Computed values

[r2SCAN-D4//ωB97X-D3(BJ)] gas-phase dissociative ionization e⁻ + BMe2(NEtMe) → BMe(NEtMe) + CH3⁺ + 2 e⁻ (remark: not checked against measurements): thermochemical reaction threshold ΔE(0 K) = 14.12 eV
[ωB97M-V//ωB97X-D3(BJ)] gas-phase dissociative ionization e⁻ + AsH2(NEtMe) → AsH2 + NEtMe⁺ (rearranged) + 2 e⁻ (remark: not checked against measurements): thermochemical reaction threshold ΔE(0 K) = 7.40 eV
[PBE0-D3(BJ)//ωB97X-D3(BJ)] gas-phase dissociative ionization e⁻ + TaCl3(OtBu) → TaCl2(OtBu)⁺ + Cl + 2 e⁻ (remark: not checked against measurements): thermochemical reaction threshold ΔE(0 K) = 10.93 eV
[B2GP-PLYP-D3(BJ)//ωB97X-D3(BJ)] the gas-phase dissociative electron attachment e⁻ + CClBr2I → CBr2I⁻ + Cl (remark: not checked against measurements): thermochemical reaction threshold ΔE(0 K) = 0.52 eV
[r2SCAN-D4//ωB97X-D3(BJ)] the gas-phase dissociative electron attachment e⁻ + HfF(NMe2)2 → HfF(NMe2)⁻ + NMe2 (remark: not checked against measurements): thermochemical reaction threshold ΔE(0 K) = 3.46 eV
[B2GP-PLYP-D3(BJ)//ωB97X-D3(BJ)] gas-phase DI process e⁻ + SbH2(NCO) → 2e⁻ + SbH2⁺ + NCO (remark: not checked against measurements): thermochemical reaction threshold ΔE(0 K) = 11.90 eV
[r2SCAN-D4//ωB97X-D3(BJ)] gas-phase dissociative ionization e⁻ + TaCl4(StBu) → TaCl3(StBu) + Cl⁺ + 2 e⁻ (remark: not checked against measurements): thermochemical reaction threshold ΔE(0 K) = 16.63 eV
[PBE0-D3(BJ)//ωB97X-D3(BJ)] the gas-phase dissociative electron attachment e⁻ + InMeF → InF + CH3⁻ (remark: not checked against measurements): thermochemical reaction threshold ΔE(0 K) = 0.62 eV
[B2GP-PLYP-D3(BJ)//ωB97X-D3(BJ)] gas-phase dissociative electron attachment e⁻ + AlMe(OiPr) → AlMe + OiPr⁻ (remark: not checked against measurements): thermochemical reaction threshold ΔE(0 K) = 1.74 eV
[PBE0-D3(BJ)//ωB97X-D3(BJ)] gas-phase dissociative electron attachment e⁻ + As(vinyl) → As + C2H3⁻ (remark: not checked against measurements): thermochemical reaction threshold ΔE(0 K) = 2.39 eV
[ωB97M-V//ωB97X-D3(BJ)] gas-phase dissociative electron attachment e⁻ + PH(tBu) → P(tBu) + H⁻ (remark: not checked against measurements): thermochemical reaction threshold ΔE(0 K) = 2.52 eV
[B2GP-PLYP-D3(BJ)//ωB97X-D3(BJ)] the gas-phase ion-pair formation e⁻ + Nb(NEt2)3 → Nb(NEt2)2⁻ + NEt2⁺ (rearranged) + e⁻ (remark: not checked against measurements; spin-contaminated): thermochemical reaction threshold ΔE(0 K) = 8.41 eV
[PBE0-D3(BJ)//ωB97X-D3(BJ)] the gas-phase dissociative electron attachment e⁻ + BH(NEtMe) → BH⁻ + NEtMe (remark: not checked against measurements): thermochemical reaction threshold ΔE(0 K) = 4.47 eV
[PBE0-D3(BJ)//ωB97X-D3(BJ)] SiCl + I⁺ + 2e⁻ channel in the electron ionization of gas-phase SiClI (remark: not checked against measurements): thermochemical reaction threshold ΔE(0 K) = 13.34 eV
[r2SCAN-D4//ωB97X-D3(BJ)] gas-phase dissociative ionization e⁻ + V(OMe)4 → V(OMe)3 + OCH3⁺ (rearranged) + 2 e⁻ (remark: not checked against measurements): thermochemical reaction threshold ΔE(0 K) = 11.16 eV
[r2SCAN-D4//ωB97X-D3(BJ)] electron-induced heterolytic cleavage of gas-phase AsI into the As cation and the I anion (remark: not checked against measurements; an atom's spin-orbit lowering may be too small): thermochemical reaction threshold ΔE(0 K) = 9.22 eV